{"formula": "rhombohedral Cu5NiO8", "sg": "R-3m", "xc": "PBE", "net magnetic moment [μB per atom]": 0.27}
{"formula": "monoclinic Ga3GdO6", "sg": "Cm", "case": "using the InGa3O6 cell parameters", "xc": "rSCAN", "net magnetic moment [μB per atom]": 0.70}
{"formula": "orthorhombic B2Co3Pd", "sg": "Fmm2", "case": "+3% [001] uniaxial strain, lateral dimensions fixed", "xc": "PBEsol", "net magnetic moment [μB per atom]": 0.50}
{"formula": "hexagonal Mo2ReSe8W", "sg": "P-6m2", "case": "-1% biaxial strain parallel to (0001)", "xc": "PBE+D3(BJ)", "net magnetic moment [μB per atom]": 0.00}
{"formula": "orthorhombic CrF6KNi", "sg": "Imma", "xc": "r2SCAN", "net magnetic moment [μB per atom]": 0.00}
{"formula": "monoclinic AgCo2O8P2", "sg": "P21/c", "xc": "r2SCAN", "net magnetic moment [μB per atom]": 0.00}
{"formula": "VCo2", "sg": "P-3m1", "case": "on the lattice of VCr2", "xc": "PBE", "net magnetic moment [μB per atom]": 0.68}
{"formula": "cubic MnNi2Si", "sg": "Fm-3m", "xc": "PBEsol", "net magnetic moment [μB per atom]": 0.92}
{"formula": "alpha-cobalt sulfate", "case": "+2.4% biaxial strain parallel to (100)", "xc": "PBE", "net magnetic moment [μB per atom]": 0.50}
{"formula": "tetragonal N5Nb4V", "sg": "I4/mmm", "xc": "LDA", "net magnetic moment [μB per atom]": 0.10}
{"formula": "trigonal F6NiSrTl", "sg": "P-31c", "xc": "r2SCAN", "net magnetic moment [μB per atom]": 0.00}
{"formula": "PbMnSe2", "sg": "I41/amd", "case": "on the lattice of CaMnSe2", "xc": "HSE06", "net magnetic moment [μB per atom]": 0.00}
{"formula": "wüstite (iron(II) oxide)", "case": "relaxed from the rocksalt structure", "xc": "PBE", "net magnetic moment [μB per atom]": 2.00}
{"formula": "monoclinic Co3GePtSi", "sg": "Pm", "xc": "LDA", "net magnetic moment [μB per atom]": 0.19}
{"formula": "rhombohedral Cu3O8V3", "sg": "R-3m", "xc": "PBE+U", "net magnetic moment [μB per atom]": 0.14}
{"formula": "FeCo2NiB2", "sg": "Cm", "case": "+3.6% shear strain between [010] and [100]", "xc": "PBEsol", "net magnetic moment [μB per atom]": 0.61}